Simulation summary

LuS2 in Pnma, (201) surface, another cut | r2SCAN+rVV10 | surface energy: 0.7 J/m²
(001) CaIn$_2$S$_4$ surface in #66 | DFT-r2SCAN | surface energy: 0.4 J/m²
(102) TaSi$_2$ surface in #139 | DFT-PBEsol | surface energy: 2.3 J/m²
(10$\bar{1}$) MgHf$_3$S$_6$ surface in #12 | r2SCAN+rVV10 | surface energy: 0.7 J/m²
(100) Ca$_2$Cu$_3$Zn$_8$Al$_6$ surface in #63 | DFT-r2SCAN | surface energy: 1.2 J/m²
(0001) WB$_2$S$_4$ surface in #164 | r2SCAN+rVV10 | surface energy: 0.1 J/m²
(411) TlGa$_5$Te$_8$ surface in #119 | r2SCAN+rVV10 | surface energy: 0.4 J/m²
(100) Mo$_2$B surface in #87 | DFT-r2SCAN | surface energy: 3.3 J/m²
(10$\bar{1}$0) Cs$_3$NaCuSiAs$_3$ surface in #174 | r2SCAN+rVV10 | surface energy: 0.3 J/m²
(01$\bar{1}$2) Sc$_2$NbC$_2$Se surface in #164 | DFT-r2SCAN | surface energy: 0.9 J/m²
(001) SrThAsP surface in #109 | r2SCAN+rVV10 | surface energy: 0.9 J/m²
(12$\bar{1}$) Zn$_2$HfTiN$_4$ surface in #7 | DFT-PBEsol (remark: may be polar) | surface energy: 1.4 J/m²
(0001) TiRe$_4$N$_3$ surface in #187 | DFT-r2SCAN | surface energy: 1.5 J/m²
(021) CSe$_2$ surface in #64 | r2SCAN+rVV10 | surface energy: 0.1 J/m²
zinc-blende InP in F-43m, (100) surface | DFT-r2SCAN | surface energy: 1.0 J/m² [measured: InP (F-43m): surface energy = 0.86 J/m² ((110) face, fracture surface energy)]
ScZrTa2N4 in P-3m1, (10-12) surface | DFT-r2SCAN | surface energy: 2.0 J/m²
(100) Pd$_{19}$Pt$_2$Au$_6$O$_{30}$ surface in #65 | DFT-r2SCAN | surface energy: 0.1 J/m²
(0001) CaGaC$_3$ surface in #191 | DFT-r2SCAN | surface energy: 0.6 J/m²
(010) Ag$_3$CuSi$_2$Te$_6$ surface in #1 | r2SCAN+rVV10 | surface energy: 0.4 J/m²
(10$\bar{1}$1) NbMo$_2$Tc$_3$ surface in #164 | r2SCAN+rVV10 | surface energy: 3.3 J/m²
Tl2In3Ga3Te14 in I-4, (112) surface | DFT-r2SCAN | surface energy: 0.2 J/m²
(101) V$_4$NiB$_4$ surface in #71 | DFT-r2SCAN | surface energy: 3.2 J/m²
(10$\bar{1}$2) Hf$_2$AlN MAX phase surface | DFT-r2SCAN | surface energy: 2.0 J/m²
(011) Ta$_3$GaC surface in #63 | DFT-r2SCAN | surface energy: 2.8 J/m²